Simulation summary

G0W0@ωB97X-D3(BJ)//ωB97X-D3(BJ) predicts that gaseous Fe(dmbd)(CO)2 (name: dicarbonyl(2,3-dimethylbutadiene)iron) (remark: not checked against measurements; a ground state's spin is unsure) has a vertical ionization energy from occupied level 25 (counted from the HOMO, degenerate levels as one) of 16.1 eV, a vertical ionization energy from occupied level 26 (counted from the HOMO, degenerate levels as one) of 16.2 eV, a vertical ionization energy from occupied level 27 (counted from the HOMO, degenerate levels as one) of 16.7 eV, a vertical ionization energy from occupied level 28 (counted from the HOMO, degenerate levels as one) of 18.8 eV, a vertical ionization energy from occupied level 29 (counted from the HOMO, degenerate levels as one) of 19.8 eV and a vertical ionization energy from occupied level 30 (counted from the HOMO, degenerate levels as one) of 21.6 eV.

G0W0@ωB97X-D3(BJ)//ωB97X-D3(BJ) predicts that gaseous MoF5(hmds) (name: (bis(trimethylsilyl)amido)pentafluoromolybdenum) (remark: not checked against measurements) has a vertical ionization energy from occupied level 25 (counted from the HOMO, degenerate levels as one) of 16.3 eV, a vertical ionization energy from occupied level 26 (counted from the HOMO, degenerate levels as one) of 16.9 eV, a vertical ionization energy from occupied level 27 (counted from the HOMO, degenerate levels as one) of 17.3 eV, a vertical ionization energy from occupied level 28 (counted from the HOMO, degenerate levels as one) of 17.5 eV, a vertical ionization energy from occupied level 29 (counted from the HOMO, degenerate levels as one) of 17.7 eV and a vertical ionization energy from occupied level 30 (counted from the HOMO, degenerate levels as one) of 22.5 eV.

G0W0@ωB97X-D3(BJ)//ωB97X-D3(BJ) gives gaseous TiCl3(dmae) (name: trichloro(2-dimethylaminoethoxo)titanium) (remark: not checked against measurements) a vertical ionization energy from occupied level 25 (counted from the HOMO, degenerate levels as one) of 29.6 eV and a vertical ionization energy from occupied level 26 (counted from the HOMO, degenerate levels as one) of 31.0 eV.

G0W0@ωB97X-D3(BJ)//ωB97X-D3(BJ) predicts that gaseous WCl5(PMe3) (name: pentachloro(trimethylphosphine)tungsten) (remark: not checked against measurements) has a vertical ionization energy from occupied level 25 (counted from the HOMO, degenerate levels as one) of 25.4 eV.

G0W0@ωB97X-D3(BJ)//ωB97X-D3(BJ) gives gaseous Fe(dmbd) (name: (2,3-dimethylbutadiene)iron) (remark: not checked against measurements) a vertical ionization energy from occupied level 25 (counted from the HOMO, degenerate levels as one) of 15.8 eV, a vertical ionization energy from occupied level 26 (counted from the HOMO, degenerate levels as one) of 16.3 eV, a vertical ionization energy from occupied level 27 (counted from the HOMO, degenerate levels as one) of 19.7 eV, a vertical ionization energy from occupied level 28 (counted from the HOMO, degenerate levels as one) of 21.3 eV, a vertical ionization energy from occupied level 29 (counted from the HOMO, degenerate levels as one) of 22.4 eV and a vertical ionization energy from occupied level 30 (counted from the HOMO, degenerate levels as one) of 23.4 eV.

G0W0@ωB97X-D3(BJ)//ωB97X-D3(BJ) gives gaseous TaCl4(Me-amd) (name: tetrachloro(N,N'-dimethylacetamidinato)tantalum) (remark: not checked against measurements) a vertical ionization energy from occupied level 25 (counted from the HOMO, degenerate levels as one) of 30.4 eV.

G0W0@ωB97X-D3(BJ)//ωB97X-D3(BJ) gives gaseous RuH(iPr-amd)(CO)2 (name: dicarbonyl(N,N'-diisopropylacetamidinato)hydridoruthenium) (remark: not checked against measurements) a vertical ionization energy from occupied level 25 (counted from the HOMO, degenerate levels as one) of 20.2 eV, a vertical ionization energy from occupied level 26 (counted from the HOMO, degenerate levels as one) of 22.3 eV, a vertical ionization energy from occupied level 27 (counted from the HOMO, degenerate levels as one) of 23.5 eV, a vertical ionization energy from occupied level 28 (counted from the HOMO, degenerate levels as one) of 25.0 eV, a vertical ionization energy from occupied level 29 (counted from the HOMO, degenerate levels as one) of 26.7 eV and a vertical ionization energy from occupied level 30 (counted from the HOMO, degenerate levels as one) of 28.9 eV.

G0W0@ωB97X-D3(BJ)//ωB97X-D3(BJ) gives gaseous Ir(Me-amd)(CO)2 (name: dicarbonyl(N,N'-dimethylacetamidinato)iridium) (remark: not checked against measurements) a vertical ionization energy from occupied level 25 (counted from the HOMO, degenerate levels as one) of 29.5 eV and a vertical ionization energy from occupied level 26 (counted from the HOMO, degenerate levels as one) of 34.1 eV.